Computed values

crystal, case, method, remark, absolute value of the defect energy difference between the two domains [eV]
La in place of Hf paired with a vacancy of O at the 180° domain wall on (100) in polar orthorhombic (Pca21) HfO2, "with the tetragonal pattern kept and the polar layers in register, charge +1, defect at (0.5, 0, 0.5) and (0.25, -0.25, 0.75) of the non-polar parent's cell, 3-fold O site, one defect per 51 Å² of wall", LDA on r²SCAN+rVV10 geometries, "not checked against measurements; the defect's form is only metastable; uncorrected for its images' field, which can attract the wall; the defect changes its form as the wall passes", 0.551
polar orthorhombic Pca2₁ Hf0.5Zr0.5O2 with an O vacancy at the 180° domain wall on (100), "with the tetragonal pattern reversed and the polar layers in register, cations ordered in planes that alternate along c, charge +2, defect at (0.25, 0.25, 0.25) of the non-polar parent's cell, 4-fold O site, one defect per 51 Å² of wall", HSE06 on r²SCAN+rVV10 geometries, "not checked against measurements; uncorrected for its images' field, which can attract the wall", 0.054
Gd-for-Hf substitution at the (100)-plane 180° ferroelectric domain wall in o-phase (Pca2_1) HfO2, "with the tetragonal pattern kept and the polar layers in register, charge -1, defect at (0, 0, 0) of the non-polar parent's cell, one defect per 51 Å² of wall", r²SCAN+rVV10, "not checked against measurements; uncorrected for its images' field, which can attract the wall", 0.005
H-for-O substitution at the (100)-plane 180° ferroelectric domain wall in o-phase (Pca2_1) Hf0.5Zr0.5O2, "with the tetragonal pattern reversed and the polar layers in register, cations ordered in planes that alternate along c, charge +1, defect at (0.25, 0.75, 0.25) of the non-polar parent's cell, 3-fold O site, one defect per 51 Å² of wall", LDA on r²SCAN+rVV10 geometries, "not checked against measurements; the two domains differ here, though by symmetry they shouldn't; uncorrected for its images' field, which can attract the wall", 0.071